First-principles data

| crystal | symmetry | case | theory | density of electronic states g(E) within roughly 0.4 eV on either side of the Fermi level [states/eV per atom] |
|---|---|---|---|---|
| HfTa3C4 | #139 | neutral V_C defect (next to 1 Hf and 5 Ta), 32-atom cell | r2SCAN+SOC | 0.294 |
| Pd3S | #63 | P_S defect, 12.5% P | optPBE-vdW | 0.575 |